PET-OMat-S (machine-learned potential) gives CoAg [P4/nmm] a ΔE_f of 0.22 eV/atom. MACE-MPA-0 (machine-learned potential) predicts that a (111)-oriented surface of L12 Pd3Fe (8.8-Å-thick slab) has a surface energy σ of 1.41 J m⁻². LDA (VWN) predicts that a sheet of TaS2 [R-3m] (5 layers) (remark: doubtful: it includes the strain energy of another functional's geometry) has a cleavage energy E_cl of 0.26 J m⁻². BLYP gives a (001)-oriented surface of Sc2GaN3 [I4/mmm] (19.7-Å-thick slab) (remark: doubtful: it includes the strain energy of another functional's geometry) a surface energy σ of 0.63 J m⁻². SevenNet-l3i5 (machine-learned potential) predicts that Hf2TeSO10 [Pmc21] has a highest Gamma-point phonon wavenumber of the calculated cell of 1052 cm⁻¹. GGA-PBE predicts that a (100)-oriented slab of ordered W0.6Mo0.4 (around 13 Å thick, {211} surface in the parent cubic setting, substitutional Ta on the outermost W sites) has an E_vac − E_F of 3.81 eV. r²SCAN gives MgTaNbO6 [P42nm] an a-axis length of 4.725 Å and a unit cell dimension c of 9.189 Å. mBJ predicts that ordered GeS0.5Se0.5 [P21/m] (remark: doubtful) has a directionally averaged hole effective mass (harmonic mean) of 0.621 m0. PET-OMat-S (machine-learned potential) predicts that CoNiCu2 [Cm] has a bulk modulus of 170 GPa. HSEsol gives a neutral gallium monovacancy in a sheet of InGa2Al3Te6 (supercell size: 36 atoms) a calculated largest eigenvalue gap in the neighborhood of the Fermi level of 2.098 eV, a calculated occupied-unoccupied gap of 0.218 eV, a net spin magnetic moment per cell of 1 Bohr magnetons and a maximum site-projected spin moment of 0.220 Bohr magnetons. GGA-PBE gives Zr substituting for Ti in tetragonal PbTiO3 [P4mm] (1 in 6) an a-axis length of 3.882 Å, a unit cell dimension c of 4.734 Å, a ⟨d_NN⟩ at the dopant site of 1.925 Å and a volumetric strain based on volume per atom of 1.504 %. GGA-PBEsol predicts that the (100) surface of NbMo2 [Fmmm] (6.3 Å film) has a density of states N(E) averaged over approximately E_F ± 0.2 eV of 1.366 states/eV per atom.